DFT results

Calculations on the O vacancy (V_O) in orthorhombic BaNO3Cl in #62 (site 8d at 0.07 0.55 0.35) with r2SCAN with HSE06 band edges (remark: further charges may be stable) yield an unpaired electron count at charge +2 of 0.00, an unpaired electron count at charge +1 of 1 and an unpaired electron count at charge 0 of 0.00.

With r2SCAN with HSE06 band edges, we obtain for Li incorporated on the Ca sublattice (Li_Ca) in monoclinic monocalcium aluminate in #11 (remark: further charges may be stable) an unpaired electron count at charge 0 of 1 and an unpaired electron count at charge -1 of 0.00.